Ti_Al in a-Al2O3 between molybdenum electrodes with (110) surfaces, 2.6 Å from the electrode's outer plane at interface 1, at a site bonded to 4 O, 8.9×10¹³ per cm²; r²SCAN (remark: one site in one model; not checked against measurements); formation energy at the electrode's Fermi level (against hcp Ti and fcc Al) 0.45 eV
an O vacancy in a stack of amorphous SiO2 between W(110) electrodes with 1.8 more O per nm², 9.8 Å from the electrode's outer plane at interface 2, in the amorphous SiO2, at a site bonded to 2 Si, 8.8×10¹³ per cm²; r²SCAN (remark: one site in one model; not checked against measurements); formation energy at the electrode's Fermi level (against O2 molecules) 5.33 eV; scavenging energy to move this site's O into the electrode (negative if favourable) (between the electrode's inner atoms) 5.74 eV; energy to move this site's O to the nearer interface (negative if favourable) 1.21 eV
V_O in an a-SiO2 stack with Ru(0001) electrodes on both sides and 1.1 excess O/nm², 6.0 Å from the electrode's outer plane at interface 1, in the amorphous SiO2, at a site bonded to 2 Si, 10.5×10¹³ per cm²; HSE06 (remark: one site in one model; run without spin; not checked against measurements); formation energy at the electrode's Fermi level (against O2 molecules) 5.03 eV; scavenging energy to move this site's O into the electrode (negative if favourable) (between the electrode's inner atoms) 6.20 eV; energy to move this site's O to the nearer interface (negative if favourable) 1.89 eV
F_O in the TiN(001)/a-Ta2O5/TiN(001) stack, 2.0 Å from the electrode's outer plane at interface 1, at a site bonded to 2 Ta + 1 Ti, 8.6×10¹³ per cm²; HSE06 (remark: one site in one model; includes another atom's leaving its site; includes a wider rearrangement of the stack; not checked against measurements); formation energy at the electrode's Fermi level (against F2 molecules and O2 molecules) 0.73 eV